Simulation summary

| Formula | Space group | Case | Method | Remark | Result |
|---|---|---|---|---|---|
| a Si vacancy near the interface of SiO2 on the polar faces of 4H-SiC (model 3) | - | 3.2 Å into the 4H-SiC from interface 1, the Si face, (0001), of 4H-SiC against SiO2, at a site bonded to 4 C | DFT-HSE06 | one site in one model; this method missed its lab check | effective correlation energy U (charge -2) 0.83 eV; effective correlation energy U (charge -3) 0.51 eV |
| reaction SiH3CH3* → CH3* + SiH3* on Ni-terminated δ-Ni2Si(100) (axes b < a < c) precovered with 2.9 CH2CHCH2 per nm² | - | supercell area of 1.05 nm² | harmonic transition-state theory on rev-vdW-DF2 | this method missed its lab check on clean surfaces' barriers; the layer rearranges into a higher form than its reference, and a lower one may exist; the barrier may be too high, as the path starts above the reactants' lowest state; an earlier saddle may be higher | log10 of the forward rate constant in s⁻¹ (200 °C) -1.0; log10 of the forward rate constant in s⁻¹ (300 °C) 1.4; log10 of the forward rate constant in s⁻¹ (400 °C) 3.0; log10 of the backward rate constant in s⁻¹ (300 °C, per site at unit coverages) 5.0 |
| H_i in a-SnO2 | - | per-site values, averaged | DD-PBE0 + transition-state theory with r2SCAN prefactors | a learned potential made the glass; not checked against measurements; only 4 of 18 sites gave a value; in r2SCAN it would probably ionise first at some sites; a larger cell would probably lower r2SCAN's barrier at some sites | log10 of the lowest-barrier hop's rate per second (charge -1, from H on metal to a hydroxyl, at 100 °C) 4.0; log10 of the lowest-barrier hop's rate per second (charge -1, from H on metal to a hydroxyl, at 250 °C) 6.7; log10 of the lowest-barrier hop's rate per second (charge -1, from H on metal to a hydroxyl, at 400 °C) 8.2 |
| zincblende ZnO with 8.33% Y and 4.17% charge-compensating vacancies on the cation sublattice | - | σ = 0, single SQS configuration, Zn42Y4O48 | r2SCAN+rVV10 | - | volume per cation site 23.44 Å³ |
| rhombohedral LaAlO3 | R-3c | Ti on Al's site | DD-RSH-CAM | this method missed its lab check on levels | zero phonon line (hole capture at charge 0) 4.55 eV; relaxation energy (hole capture at charge 0) 1.14 eV; mean phonon energy (hole capture at charge 0) 87 meV; lower bound on the Huang Rhys factor (hole capture at charge 0) 13.1; classical barrier to nonradiative capture (hole capture at charge 0) 2.54 eV; emission peak if radiative (hole capture at charge 0) 3.41 eV |
| alpha-alumina | #167 | vacancy–Ca complex (VO–CaAl), charge +2, spin 1/2, about C1 symmetry, nucleus: O with 3 Al at 1.89 to 2.02 Å and 1 Ca at 2.78 Å, with the most spin | r2SCAN on HSE06 geometries | - | quadrupole coupling eQVzz/h of ¹⁷O -11.0 MHz; net spin on the atom (in its Voronoi cell) 0.683 electrons |
| cubic yttrium oxide | - | Zr on the Y site (ZrY), charge 0, spin 1/2, on the Y site with 6 O at a mean 2.28 Å, about C3 symmetry, nucleus: Zr with 6 O at 2.17 to 2.25 Å, part of the defect and with the most spin | r2SCAN on HSE06 geometries | hardly checked against measurements for such a metal; the orbital term is left out, and may be large; the isotropic part lacks core polarization; in a test radical the isotropic part was over 25% off the all-electron value | axial ⁹¹Zr hyperfine coupling b (A∥ = a + 2b) -8.14 MHz |
| ZrN (zirconium nitride) | #225 | relaxed [100] tensile loading at a fixed hydrostatic pressure of 8 GPa, with the pressurized crystal as the stress and strain reference | DFT-r2SCAN | - | volume change (at 1% tensile strain) 0.6 %; volume change (at 2.5% tensile strain) 1.7 %; volume change (at 5% tensile strain) 3.4 %; volume change (at 7.5% tensile strain) 5.2 % |
| bare Mo(110) | - | band of the up-and-down vibration of H bonded to three Mo (mixed with the in-plane vibration of H bonded to three Mo; one mode per cell) at the reacting site after the step AlHMe2 → AlMe2* + H*, 1.1 nm² cell | rev-vdW-DF2 | such values missed their lab check in r2SCAN+rVV10; the product may have lower forms | harmonic wavenumber 1219 cm-1 |
| rock-salt magnesium oxide | - | Ti–Ga complex (TiMg–GaMg), charge 0, spin 1/2, about C2v symmetry, nucleus: Ti with 6 O at 2.05 to 2.34 Å, part of the defect and with the most spin | PBEsol on HSE06 geometries | not checked against measurements; this charge is never the stable one | quadrupole coupling eQVzz/h of ⁴⁷Ti 25.6 MHz |
| the reaction Ni(tmeda)Cl2* + Al(CH3)2* → Ni(tmeda)Cl* + Al(CH3)2Cl* on Al-terminated Ni2Al3(10-11) | - | tmeda: tetramethylethylenediamine | optB88-vdW//rev-vdW-DF2 | this method puts whole depositions too far uphill | reaction energy (each species adsorbed separately) -0.58 eV |
| Ta2AlC | #194 | B interstitial (B_{i}), most stable, B-for-C kick-out, B surrounded by 6 Ta, host C relaxed off lattice sites, μ_B from B2H6 with loss of H2 | PBEsol on rescaled r2SCAN geometries | not checked against measurements; the lowest interstitial has a host atom off its site, which may take a high barrier to reach; in the undisturbed crystal it would dissolve less, bind to vacancies more strongly and perhaps move faster | solution energy (without zero-point energy) 1.23 eV; solution energy (with zero-point energy from r2SCAN) 0.93 eV |